5-layer stack of MoS2 in AbA BaB CbC BcB CbC stacking, sites lettered from the bottom, anions in capitals / rev-vdW-DF2 (remark: not checked against measurements) / lattice constant (fixed at the lone layer's) 3.163 Å / interlayer binding energy (per interface) 22.74 meV/Å² / electrostatic potential step (vacuum above minus below) 63.3 mV / out-of-plane 2D polarization (positive upward) 0.560 pC/m